DFT results

Task: estimate the r2SCAN+rVV10//rev-vdW-DF2 result for MoO$_{2}$I$_{2}$(ads) → MoO$_{2}$I(ads) + I(ads) on the Mo(110) surface (remark: the same calculation in rev-vdW-DF2 missed its lab check; it probably has a faster way to split).
Answer: activation energy from the adsorbed reactant 0.39 eV and E$_{TS}$ − E(gas-phase reactant) -6.62 eV

Task: estimate the optB88-vdW//rev-vdW-DF2 result for WO(OH)Cl$_{2}$(ads) → WO$_{2}$Cl$_{2}$(ads) + H(ads) on the W(110) surface (remark: the same calculation in rev-vdW-DF2 missed its lab check).
Answer: activation energy from the adsorbed reactant 0.65 eV

Task: estimate the optB88-vdW//rev-vdW-DF2 result for the reaction CCHCHCHCO* → CCHCCHCO* + H* on Co(0001) (remark: the same calculation in rev-vdW-DF2 missed its lab check).
Answer: activation energy from the adsorbed reactant 0.67 eV

Task: estimate the RPBE//rev-vdW-DF2 result for SiCl* dissociation to Cl* + Si* over Si-terminated NbSi$_{2}$(10$\bar{1}$2).
Answer: activation energy from the adsorbed reactant 0.83 eV